[PBEsol] C4H14F2CoN2O6 [P21/c]: density ρ = 1.987 g/cm³, avg. NN distance rNN = 1.138 Å, lattice parameter a = 9.331 Å, b-axis lattice constant = 6.203 Å, c-axis length = 9.234 Å, angle between the a and c axes of the conventional cell = 117.7 deg
[r2SCAN] Zn2SbPO6 [Cmcm]: enthalpy of formation = -1.95 eV per atom
[LDA] Sc2InS [R-3m]: volume per atom = 19.6 Å^3/atom
[r2SCAN] B4UW [Cmmm], +2% equibiaxial strain in (001): average DOS within approximately ±0.4 eV of the Fermi level = 0.479 states/eV per atom, spin polarization ratio near the Fermi energy = 30.21 %
[r²SCAN+D3(BJ)] V8O15 [P-1]: magnetic moment per atom = 0.43 μB/atom
[HSE06@PBE] Al2LaLuO6 [R32]: calculated smallest valence-to-conduction band gap at the same k-point = 7.105 eV
[HSE06] Al2GaInN4 [C2/m], +0.75% uniaxial deformation along [001]: calculated E_gap = 3.40 eV
[SOGGA11] Al3CoTi2 [Cmmm]: volume per atom = 15.4 Å^3/atom